Computed values

An In atom (bonded to 6 O; 3.83 Å from the defect) at an O vacancy holding two H (charge 0; as two H on metals; the missing O was bonded to 2 Ga and 1 Zn; nearest metals Ga at 1.9 Å, Zn at 2.1 Å, Ga at 2.2 Å, In at 3.4 Å and Ga at 3.7 Å) in reduced-density amorphous InGaZnO4 (ρ = 5.24 g cm⁻³) was studied in DFT (r2SCAN) (remark: such values missed their lab check, which had only other elements; a learned potential made the glass; the sign means little, as η is near 1), where its C_Q (e²qQ/h) of ¹¹⁵In equals 195 MHz and its electric-field-gradient (EFG) asymmetry η equals 0.97.